Calculations on ordered Cr4In0.5Ga0.5 [No. 83] (+4.5% shear strain between [110] and [001]) with PBEsol yield a density of states within about 0.2 eV of the Fermi energy of 0.278 states/eV per atom, a largest atomic spin magnetic moment of 1.133 μB, a ΔE vs. the undeformed cell of 9.871 meV/atom and a stress in shear of 5.576 GPa.
Calculations on Si [No. 223] with LDA (remark: doubtful: the k-mesh, or the interpolation on it, may be too coarse) yield a density of states within about 0.2 eV of the Fermi energy of 0.468 states/eV per atom.
Calculations on MnFe [No. 183] with HSE06 yield a density of states within about 0.2 eV of the Fermi energy of 0.393 states/eV per atom, a spin polarisation near the Fermi level of -40.72 % and a largest atomic spin magnetic moment of 3.946 μB.
With PBEsol, we obtain for ordered Sn0.6Ge0.4 [No. 44] a density of states within about 0.2 eV of the Fermi energy of 0.088 states/eV per atom.
Calculations on PdTe5 [No. 12] (-1% biaxial strain in the (001) plane) with WC yield a density of states within about 0.2 eV of the Fermi energy of 0.203 states/eV per atom.
With LDA, we obtain for Nb3W3Mo2 [Cmm2] a density of states within about 0.2 eV of the Fermi energy of 0.563 states/eV per atom.
Calculations on PtNi2Ge4 [R-3m] (+2.4% biaxial strain in the (0001) plane) with optPBE-vdW yield a density of states within about 0.2 eV of the Fermi energy of 0.386 states/eV per atom, a ΔE vs. the undeformed cell of 11.60 meV/atom and an average in-plane stress (tensile positive) of 4.753 GPa.
With HISS, we obtain for TiRhCu2Ni2 [No. 44] a density of states within about 0.2 eV of the Fermi energy of 0.455 states/eV per atom.
With HLE17, we obtain for Ga4AlN3As2 [No. 8] a density of states within about 0.2 eV of the Fermi energy of 0.035 states/eV per atom.
With r2SCAN, we obtain for SrHfSb [No. 139] a density of states within about 0.2 eV of the Fermi energy of 0.748 states/eV per atom.
Calculations on Ba3GeAlSn2 [Imm2] (-4.5% uniaxial strain along [100]) with r2SCAN yield a density of states within about 0.2 eV of the Fermi energy of 0.503 states/eV per atom, a ΔE vs. the undeformed cell of 15.12 meV/atom and a uniaxial stress (tension positive) of -3.126 GPa.
With r2SCAN, we obtain for Ti4AuC2As [P-6m2] (+3% uniaxial strain along [11-20]) a density of states within about 0.2 eV of the Fermi energy of 0.668 states/eV per atom, a ΔE vs. the undeformed cell of 6.544 meV/atom and a uniaxial stress (tension positive) of 5.262 GPa.
With optB88-vdW, we obtain for ScPtPdCu [No. 47] a density of states within about 0.2 eV of the Fermi energy of 0.196 states/eV per atom and a Fermi velocity averaged over the Fermi surface of 4.290 10⁵ m/s.
Calculations on TaTiSi3C5 [Cm] with PBEsol yield a density of states within about 0.2 eV of the Fermi energy of 0.185 states/eV per atom.
With r2SCAN, we obtain for BeHg3STe3 [No. 160] a density of states within about 0.2 eV of the Fermi energy of 0.044 states/eV per atom.
With LDA, we obtain for Ir3CuAl6 [No. 156] a density of states within about 0.2 eV of the Fermi energy of 0.400 states/eV per atom.
With HSE06, we obtain for PuSe2 [P4/nmm] a density of states within about 0.2 eV of the Fermi energy of 0.161 states/eV per atom, a spin polarisation near the Fermi level of 22.30 % and a largest atomic spin magnetic moment of 4.782 μB.
With MN15-L, we obtain for MgNbNi2 [No. 225] a density of states within about 0.2 eV of the Fermi energy of 0.964 states/eV per atom and a Fermi velocity averaged over the Fermi surface of 2.811 10⁵ m/s.
Calculations on Sc3PdNi2 [No. 123] with r2SCAN yield a density of states within about 0.2 eV of the Fermi energy of 0.582 states/eV per atom, a modulus of rigidity (Hill average) of 43.60 GPa, a Hill-averaged Young's modulus of 116.5 GPa, an elastic constant C11 of 168.8 GPa, an elastic constant C12 of 86.03 GPa and an elastic constant C13 of 96.64 GPa.
With LDA (VWN), we obtain for HfCuGa [P-62m] a density of states within about 0.2 eV of the Fermi energy of 0.292 states/eV per atom.
With r²SCAN+SOC, we obtain for Pd4Ag2Au [No. 71] a density of states within about 0.2 eV of the Fermi energy of 0.742 states/eV per atom.
With r2SCAN, we obtain for ordered Sn2.5Si1.5Pb [No. 44] (on the lattice of Sn5Ge2Si3) a density of states within about 0.2 eV of the Fermi energy of 0.166 states/eV per atom.
With r²SCAN-L, we obtain for V5CoSi2 [No. 115] (remark: doubtful: the average over energy may be far from the value at the Fermi level itself, and can even change the other way) a density of states within about 0.2 eV of the Fermi energy of 0.767 states/eV per atom.
Calculations on Zr4RuAu [P4/mmm] with rMS-RPBEl yield a density of states within about 0.2 eV of the Fermi energy of 0.597 states/eV per atom.